DFT results

r²SCAN on r²SCAN+rVV10 geometries run on bare Ta(110), surface Ta atom (bonded to 10 Ta, and to N of the adsorbate; level with the adsorbate-free surface's top heavy atom; one of 3 alike) beside the adsorbed product of the step NH2* → NH* + H* (earlier: NH2 is adsorbed alone), coverage 0.81 per nm² (remark: the product may have lower forms) finished: Bader effective charge of tantalum in the ground state = 0.35 e, Bader charge of Ta with the core hole (hole charge included) = -0.36 e, initial-state Ta 4f7/2 CLS range over like atoms (max − min) = 0.14 eV
rev-vdW-DF2 run on Si(001)-(2×1) surface terminated with hydrogen except at the reaction site, band of the bend of GeH bonded to three Si (2 modes per cell) at the reacting site after the step Cl* + H* → HCl(g) (with one atom from each of two neighbouring top atoms that aren't dimerised (SiH-Cl and GeH-H); each site atom also has an outer H), cell area 2.4 nm² (remark: not checked against measurements; the product may have lower forms) finished: infrared intensity per cell for polarization perpendicular to the surface = 0.2 km/mol
HSE run on missing Si atom close to the SiO2/Si(111) heterointerface, 7.8 Å on the Si side of interface 2, site bonded to 4 Si atoms (remark: one site in one model; one charge is only metastable; this method missed its lab check) finished: ε_vert(+2→+1) − EV(Si) = 0.04 eV, ionic relaxation energy in charge state +1 after a vertical transition from charge state +2 = 0.14 eV, ε_vert(+1→+2) − EV(Si) = -0.34 eV, ionic relaxation energy in charge state +2 after a vertical transition from charge state +1 = 0.24 eV, mass-weighted displacement ΔQ between charge states +2 and +1 = 5.3 amu^½ Å
rev-vdW-DF2//r²SCAN+rVV10 run on bare nickel (111) facet, etch step NF3(g) → 2 F (each on 3 Ni) + NF (on 3 Ni) (NF3 breaking its N-F bond), 0.83 nm² surface cell (remark: not checked against measurements) finished: E_ads of the reactant prior to reaction (more negative = stronger binding) = -0.26 eV, reaction energy referenced to the separated reactants = -4.94 eV
HSE06 on r²SCAN+rVV10 geometries run on a 4-layer stack of GaSe in AbbA CaaC AccA CaaC stacking, sites lettered from the bottom, anions in capitals (remark: not checked against measurements) finished: change in average atomic-site electrostatic potential from layer 1 to layer 2 (numbered from the bottom up) = 24.1 mV, change in average atomic-site electrostatic potential from layer 2 to layer 3 (numbered from the bottom up) = 0.2 mV, change in average atomic-site electrostatic potential from layer 3 to layer 4 (numbered from the bottom up) = -8.8 mV
PBEsol at r²SCAN's lattice run on C [Fd-3m], Sn on C's site next to interstitial C, charge +1, Cs symmetry, local vibrational mode: the 3rd highest of 4 found about its light atoms, mostly of atoms other than the defect's C (remark: the defect has a further local mode, which wasn't calculated) finished: harm. freq. = 1410 cm^-1
LC-ωPBE run on a Ge dangling bond (backed by three Ge) near the interface of GeO2 on Ge(001), 1.5 Å into the Ge from interface 2, total charge 0, reaction: Ge• + HCl → Ge-Cl + H (remark: one path at one site in one model; the released atom ends up bonded, not free; an end point may not be fully relaxed; not checked against measurements) finished: EFS − E(DB⁰) − E(HCl, gas) = 1.36 eV
HSE06 ΔSCF on r²SCAN+rVV10 geometries run on pristine monoclinic HfO2(001), F atom (bonded to Mo, and to Hf of the surface; one of 2 alike) of intact adsorbed MoF6, θ = 0.95 nm⁻² (remark: its lab check passed, but had no case like this; the surface is metastable, as it has a lower form; partly dissociated, with a bond stretched by over 18%; at best metastable, as a reacted form is lower; a bond of the surface opens) finished: F 1s BE (vs. E_vac of the adsorbate-free surface, one-point calibration to experiment) = 690.98 eV